## B15C6Fe79 metallic glass
DFT (r2SCAN) results
remark: a learned potential made the glass
harmonic heat capacity at 100 K: 0.227 J/(g K)
harmonic heat capacity at 150 K: 0.331 J/(g K)
harmonic heat capacity at 200 K: 0.394 J/(g K)
harmonic heat capacity at 250 K: 0.434 J/(g K)
harmonic heat capacity at room temperature: 0.460 J/(g K)
harmonic heat capacity at 400 K: 0.490 J/(g K)

## amorphous Zr76La24 oxide
r2SCAN+rVV10 results
remark: a learned potential made the glass
harmonic heat capacity at 500 K: 0.491 J/(g K)
harmonic heat capacity at 600 K: 0.505 J/(g K)

## a-Se89Si11
r2SCAN+rVV10 results
remark: a learned potential made the glass
harmonic heat capacity at 500 K: 0.331 J/(g K)
harmonic heat capacity at 600 K: 0.334 J/(g K)

## a-SiO2-La2O3-TiO2 (20.4 mol% TiO2 and 19.8 mol% La2O3, balance SiO2)
r2SCAN+rVV10 results
remark: a learned potential made the glass
harmonic heat capacity at 100 K: 0.210 J/(g K)
harmonic heat capacity at 150 K: 0.309 J/(g K)
harmonic heat capacity at 200 K: 0.386 J/(g K)
harmonic heat capacity at 250 K: 0.447 J/(g K)
harmonic heat capacity at room temperature: 0.496 J/(g K)
harmonic heat capacity at 400 K: 0.565 J/(g K)

## amorphous C43B38Si19 at 2.527 g/cm³
r2SCAN+rVV10 results
remark: a learned potential made the glass
harmonic heat capacity at 500 K: 1.27 J/(g K)
harmonic heat capacity at 600 K: 1.38 J/(g K)

## a-SiO2-Al2O3-MgO (20.5 mol% Al2O3 and 13.3 mol% MgO, balance SiO2)
r2SCAN+rVV10 results
remark: a learned potential made the glass
harmonic heat capacity at 100 K: 0.261 J/(g K)
harmonic heat capacity at 150 K: 0.423 J/(g K)
harmonic heat capacity at 200 K: 0.560 J/(g K)
harmonic heat capacity at 250 K: 0.673 J/(g K)
harmonic heat capacity at room temperature: 0.767 J/(g K)
harmonic heat capacity at 400 K: 0.904 J/(g K)

## a-As0.2Te0.8
r2SCAN+rVV10 results
remark: a learned potential made the glass
harmonic heat capacity at 500 K: 0.211 J/(g K)
harmonic heat capacity at 600 K: 0.212 J/(g K)

## a-As38Se33Si29
r2SCAN+rVV10 results
remark: a learned potential made the glass
harmonic heat capacity at 100 K: 0.223 J/(g K)
harmonic heat capacity at 150 K: 0.284 J/(g K)
harmonic heat capacity at 200 K: 0.321 J/(g K)
harmonic heat capacity at 250 K: 0.343 J/(g K)
harmonic heat capacity at room temperature: 0.358 J/(g K)
harmonic heat capacity at 400 K: 0.374 J/(g K)